DFT results

Q: What does r2SCAN give for the (110) surface of YCo3 (space group Cmcm)?
A: The E_vac − E_F is 3.18 eV.

Task: estimate the DD-r2SCANH result for monoclinic Al₂S₃ (space group Cc, No. 9).
Answer: theoretical bandgap 4.83 eV
Measurements on Al2S3 (P61) find a band gap of 4.1 eV.

Q: What does r2SCAN give for monoclinic YZr₄N₅ (space group C2/m, No. 12)?
A: The volumetric mass density is 6.97 g/cc, the energy relative to competing phases is 21 meV/atom, the crystal binding energy relative to isolated atoms is 7.02 eV atom⁻¹ and the density of states at the Fermi energy is 0.30 per eV per atom.

Q: What does r2SCAN give for the (121) surface of orthorhombic BaCu₂In₅ (space group Immm, No. 71)?
A: The E_vac − E_F is 3.69 eV.

Task: estimate the a fit to the RPA's screening (on r2SCAN's bands) result for wurtzite-stannite Cu₂CdGeS₄.
Answer: screening parameter μ 1.27 Å⁻¹

Task: estimate the r2SCAN+rVV10 result for tetragonal Zr₃In₂Al (space group P4/mmm, No. 123).
Answer: ΔH_f -0.46 eV atom⁻¹

Task: estimate the r2SCAN result for Sr3TcO6 (space group P21/c).
Answer: V/N 14.6 A^3/atom

Task: estimate the DD-r2SCANH with spin-orbit coupling result for rhombohedral Bi₂SnS₄ (space group R-3m, No. 166).
Answer: theoretical bandgap 0.63 eV
As measured, Bi2SnS4 (hexagonal) has a band gap of 0.54 eV.